Simulation summary

* BeB2Se4 (I-4), bands: hse06, direction: slowest, kelvin: 300, field: 100, length: 50: ensemble Monte Carlo (on r2SCAN's valleys corrected by HSE06) peak electron drift velocity along the slowest direction 1.14 10⁷ cm/s, field E at which electron v$_d$ reaches 90% of v$_{peak}$ (slowest direction) 60 kV/cm, relative decrease in electron velocity from its peak to its value at twice the peak-velocity field (slowest direction) 10 %, slowest-direction electron drift speed at a field strength of 100 kV/cm 1.13 10⁷ cm/s, ensemble-averaged electron energy with 100 kV/cm applied along the slowest crystal direction 0.143 eV, slowest-direction average velocity of electrons over the first 50 nm travelled at F = 100 kV/cm 1.17 10⁷ cm/s